Simulation summary

formula  symmetry  case  theory  remark  E$_f$ [eV/atom]
Cd$_6$S$_2$Se$_3$Te  Pm  -  rSCAN  doubtful: it includes the strain energy of another functional's geometry  -0.72
C22H2F10O2Se3  P-1  -  optB86b-vdW  doubtful: it includes the strain energy of another functional's geometry  -0.41
Ti$_3$Ta$_3$C$_4$  P3m1  -  optPBE-vdW  -  -0.62
TiAl$_7$  Fm-3m  -  PET-OMat-S (machine-learned potential)  -  -0.16
Ca$_4$Pd$_3$PtZn$_2$  C2  -  HSE06 hybrid DFT  -  -0.82
TaTi$_2$S$_2$Se$_4$  P3m1  -  r2SCAN-L  doubtful: it includes the strain energy of another functional's geometry  -1.12
LiOsP$_2$O$_6$  R3m  -  DFT (PBEsol)  -  -1.35
Ba$_2$Au$_4$InSi$_3$  P-4m2  -  mBEEF  -  -0.52
RuCo$_4$Cu$_4$  I4/mmm  -  SevenNet-l3i5 (machine-learned potential)  -  0.13
ordered MgSe$_{0.5}$Te$_{0.5}$  Cm  Cm configuration  HSE06 hybrid DFT  -  -1.21
Ti$_2$TaVN$_2$  P4mm  -  DFT-LDA  -  -1.40
Ir$_2$HgGa  Fm-3m  -  r2SCAN meta-GGA  -  0.20
AlPd$_2$Cu  P4/mmm  -  HSE06 hybrid DFT  -  -0.76
MgAl$_2$B$_6$  P6/mmm  -  AM05  -  -0.11
InGaPAs  Pmm2  -  HSE06 hybrid DFT  doubtful: it includes the strain energy of another functional's geometry  -0.39
BaPbSn2O6  P4/mmm  -  DFT-LDA  doubtful: it includes the strain energy of another functional's geometry  -2.16
Ti$_3$MoCo$_3$Al  P-6m2  -  vdW-DF-C09  doubtful: it includes the strain energy of another functional's geometry  -0.06
Ca$_2$ZrO$_4$  I4/mmm  -  r2SCAN meta-GGA  -  -3.37
NbCo2Sn  Fm-3m  -  r2SCAN meta-GGA  -  -0.16
Cr$_3$Pt$_7$  C2/m  -  SevenNet-0 (machine-learned potential)  -  -0.26
AuAlSiSe$_4$  I-4  -  MACE-MPA-0 (machine-learned potential)  -  -0.47
Zr3Se2  I4/mmm  -  DFT-LDA  doubtful: it includes the strain energy of another functional's geometry  -1.11
MnFe4Ni15  P4/mmm  -  DFT (PBEsol)  -  -0.08
Y$_3$MnAl$_3$Ga$_2$  P-62m  -  optPBE-vdW  -  -0.57
ordered InP$_{0.375}$Sb$_{0.625}$  Cm  Cm-type order, 42% pairs of dissimilar atoms  MS-B86bl  doubtful: it includes the strain energy of another functional's geometry  -0.11
Zr$_3$Ru$_3$Ge$_2$Si  P-62m  -  r2SCAN+rVV10  -  -0.95
Zr$_3$TaC$_2$  C2/m  -  HSE06 hybrid DFT  doubtful: it includes the strain energy of another functional's geometry  -0.71
KHfS$_2$  R-3m  -  PBEsol+SOC  doubtful: it includes the strain energy of another functional's geometry  -1.54
HgBe$_7$S$_5$Se$_3$  P3m1  -  SevenNet-0 (machine-learned potential)  -  -0.78
Y$_2$SnN  P6$_3$/mmc  -  r2SCAN meta-GGA  -  -1.32
C$_{12}$H$_{14}$N$_2$O$_2$Te$_4$  P2$_1$/c  -  SCAN  doubtful: it includes the strain energy of another functional's geometry  -0.08
Mg2TaSe3  P-3m1  -  SevenNet-0 (machine-learned potential)  -  -0.84